First-principles data

We ran CCSD(T)//ωB97X-D3(BJ) on the gas-phase ion-pair formation e⁻ + BH2(SiMe3) → BH2⁻ + SiMe3⁺ + e⁻ (remark: not checked against measurements; a ground state's spin is unsure) and found that its Eth (thermochemical, 0 K) is 9.72 eV.